First-principles data

Task: estimate the r²SCAN + spin-orbit coupling result for K2PbGeCl6 (space group R3).
Answer: SOC-induced valence-band spin splitting 24 meV, valence-band spin-splitting coefficient α 0.36 eV Å, conduction-band spin splitting 190 meV and conduction-band spin-splitting constant α 1.1 eV Å

Task: estimate the r²SCAN + spin-orbit coupling result for RbSiH (space group P21/m).
Answer: SOC-induced valence-band spin splitting 0.00 meV, valence-band spin-splitting coefficient α 0.00 eV Å, conduction-band spin splitting 0.00 meV and conduction-band spin-splitting constant α 0.00 eV Å

Task: estimate the r²SCAN + spin-orbit coupling result for Tl5Te2Br (space group I4/mcm).
Answer: SOC-induced valence-band spin splitting 0.00 meV, valence-band spin-splitting coefficient α 0.00 eV Å, conduction-band spin splitting 0.00 meV and conduction-band spin-splitting constant α 0.00 eV Å

Q: What does r²SCAN + spin-orbit coupling give for Hg2ReO5(OH) (space group Cm)?
A: The SOC-induced valence-band spin splitting is 100 meV, the conduction-band spin splitting is 0.00 meV and the conduction-band spin-splitting constant α is 0.06 eV Å.

Q: What does r²SCAN + spin-orbit coupling give for CuIn5Se8 (space group P-42m)?
A: The SOC-induced valence-band spin splitting is 0.00 meV, the valence-band spin-splitting coefficient α is 0.08 eV Å, the conduction-band spin splitting is 0.00 meV and the conduction-band spin-splitting constant α is 0.12 eV Å.

Task: estimate the r²SCAN + spin-orbit coupling result for CsYZnSe3 (space group Cmcm).
Answer: SOC-induced valence-band spin splitting 0.00 meV, valence-band spin-splitting coefficient α 0.00 eV Å, conduction-band spin splitting 0.00 meV and conduction-band spin-splitting constant α 0.00 eV Å

Q: What does r²SCAN + spin-orbit coupling give for LaBiSnO6 (space group P-31c)?
A: The SOC-induced valence-band spin splitting is 0.00 meV, the valence-band spin-splitting coefficient α is 0.00 eV Å, the conduction-band spin splitting is 0.00 meV and the conduction-band spin-splitting constant α is 0.00 eV Å.

Task: estimate the r²SCAN + spin-orbit coupling result for ullmannite-type BiIrTe.
Answer: SOC-induced valence-band spin splitting 230 meV and conduction-band spin splitting 24 meV

Q: What does r²SCAN + spin-orbit coupling give for RbK3Br4 (space group Cmmm)?
A: The SOC-induced valence-band spin splitting is 0.00 meV, the valence-band spin-splitting coefficient α is 0.00 eV Å, the conduction-band spin splitting is 0.00 meV and the conduction-band spin-splitting constant α is 0.00 eV Å.

Task: estimate the r²SCAN + spin-orbit coupling result for Rb3PbMg2F9 (space group P-3m1).
Answer: SOC-induced valence-band spin splitting 0.00 meV, valence-band spin-splitting coefficient α 0.00 eV Å, conduction-band spin splitting 0.00 meV and conduction-band spin-splitting constant α 0.00 eV Å

Task: estimate the r²SCAN + spin-orbit coupling result for LiI·H2O (space group Pmma).
Answer: SOC-induced valence-band spin splitting 0.00 meV, valence-band spin-splitting coefficient α 0.00 eV Å, conduction-band spin splitting 0.00 meV and conduction-band spin-splitting constant α 0.00 eV Å

Q: What does r²SCAN + spin-orbit coupling give for SrSO3 (space group P21/m)?
A: The SOC-induced valence-band spin splitting is 0.00 meV, the valence-band spin-splitting coefficient α is 0.00 eV Å, the conduction-band spin splitting is 0.00 meV and the conduction-band spin-splitting constant α is 0.00 eV Å.

Task: estimate the r²SCAN + spin-orbit coupling result for Li2AgNpO6 (space group C2/m) (remark: Its Ag is formally divalent, but has no moment here. Opposed spins weren't tried, and may lie lower and have a far wider gap, so this state and its values may be false).
Answer: SOC-induced valence-band spin splitting 0.00 meV, valence-band spin-splitting coefficient α 0.00 eV Å, conduction-band spin splitting 0.00 meV and conduction-band spin-splitting constant α 0.00 eV Å

Task: estimate the r²SCAN + spin-orbit coupling result for NH4HCO3 (space group Pccn).
Answer: SOC-induced valence-band spin splitting 0.00 meV, valence-band spin-splitting coefficient α 0.00 eV Å, conduction-band spin splitting 0.00 meV and conduction-band spin-splitting constant α 0.00 eV Å

Task: estimate the r²SCAN + spin-orbit coupling result for CaGa2Te4 (space group I422).
Answer: SOC-induced valence-band spin splitting 0.00 meV, valence-band spin-splitting coefficient α 0.11 eV Å, conduction-band spin splitting 0.00 meV and conduction-band spin-splitting constant α 0.09 eV Å

Task: estimate the r²SCAN + spin-orbit coupling result for α-LiNH2 (space group I-4).
Answer: SOC-induced valence-band spin splitting 0.00 meV and conduction-band spin splitting 0.00 meV